When In2CO (space group No. 166) is calculated with SevenNet-l3i5 (machine-learned potential), the shear modulus (Hill average) is 34.16 GPa, the Young's modulus (Hill average) is 92.43 GPa, the elastic constant C11 is 185.1 GPa, the elastic constant C12 is 87.66 GPa, the elastic constant C13 is 58.90 GPa and the elastic constant C33 is 167.3 GPa.

When VFe3N (space group No. 221) is calculated with MACE-MPA-0 (machine-learned potential), the shear modulus (Hill average) is 95.46 GPa, the Young's modulus (Hill average) is 247.4 GPa, the elastic constant C11 is 345.1 GPa, the elastic constant C12 is 130.3 GPa and the elastic constant C44 is 88.25 GPa.